Computed values

clean Rh(111), surface Rh atom (bonded to 9 Rh, and to N and Zr of the adsorbate; 0.2 Å above the adsorbate-free surface's top heavy atom; one of 3 alike) beside intact adsorbed Zr(NMe2)4, θ = 1.01 nm⁻²
functional: r2SCAN+rVV10
min. Rh-Rh bond distance: 2.64 Å
length of the longest rhodium–rhodium bond: 2.84 Å
interatomic distance of the Rh-N bond (substrate to adsorbate): 2.17 Å
interatomic distance of the Rh-Zr bond (substrate to adsorbate): 2.83 Å